r²SCAN predicts that an O atom (bonded to 2 Ga and 1 Zn; 3.25 Å from the defect) at an O vacancy holding one H (charge -1; as H on metal; the missing O was bonded to 1 In, 1 Ga and 1 Zn; nearest metals In at 1.6 Å, Zn at 1.9 Å, Ga at 2.1 Å, Ga at 3.1 Å and Ga at 3.3 Å) in amorphous indium gallium zinc oxide with an atomic ratio of In:Ga:Zn = 1:2:1 (remark: such values missed their lab check; a learned potential made the glass; it may ionize in a larger cell; metals trap two of the electrons, and in HSE06 such forms are almost never as stable as charge +1; includes a lasting rearrangement of the glass) has a quadrupole coupling C_Q of ¹⁷O of 5.31 MHz and a field-gradient asymmetry η of 0.04. HSE06 on r2SCAN geometries gives an O atom (bonded to 3 In; 3.11 Å from the defect) at an O vacancy (charge 0; the missing O was bonded to 1 In and 2 Ga; nearest metals Ga at 1.5 Å, In at 1.9 Å, Ga at 2.4 Å, In at 3.2 Å and Ga at 3.6 Å) in a-InGaO (In:Ga = 1:2) (remark: such values missed their lab check; a learned potential made the glass) a quadrupole coupling C_Q of ¹⁷O of 4.32 MHz. ωB97X-D3(BJ) gives the product complex of the gas-phase protolysis TaF5 + HBr → TaBrF4 + HF (singlet) a H-F distance (bond that the reaction forms) of 0.95 Å and a H-F Mayer bond order (bond that the reaction forms) of 0.88. PBEsol ΔSCF on r2SCAN geometries gives a pair made of a S substitutional on P and a H interstitial (S(P)–Hᵢ) in zinc-blende gallium monophosphide (charge 0, atom: Ga with 1 H at 1.62 Å and 3 P at 2.33 Å, 1.6 Å from the defect) (remark: such values missed their lab check, which had only other elements; one k-point can split like atoms by about 0.3 eV) a core-level Ga 2p binding-energy shift (relative to the perfect crystal) of -0.40 eV.